Computed values

With DD-PBE0 on HSE06 geometries, we obtain for the C-F pair (C_O–F_O) in monoclinic zirconia in No. 14 (charge 0, spin 1/2, on the O site with 4 Zr at a mean 2.21 Å and the O site with 3 Zr at a mean 2.09 Å, about C1 symmetry, nucleus: O with 4 Zr at 2.14 to 2.30 Å, 2.75 Å from the atom with the most spin) (remark: this charge is never the stable one; the sign means little, as η is near 1) a ¹⁷O quadrupole coupling constant of -0.65 MHz.
With r2SCAN on HSE06 geometries, we obtain for a substitutional Lu impurity at the Hf site in baddeleyite-type hafnium oxide (charge 0, spin 1/2, about C1 symmetry, nucleus: O with 2 Hf at 2.01 to 2.03 Å and 1 Lu at 2.24 Å, 2.85 Å from the atom with the most spin) (remark: a lower, rearranged state exists) a ¹⁷O quadrupole coupling constant of 1.29 MHz and a net spin within the atom's Voronoi cell of 0.043 electrons.